Calculations on the Cr interstitial in zinc-blende ZnTe with DD-RSH-CAM yield a distance from the Cr atom to its nearest neighbour, Zn (charge +2) of 2.85 Å and a distance from the Cr atom to its nearest neighbour, Zn (charge +1) of 2.78 Å.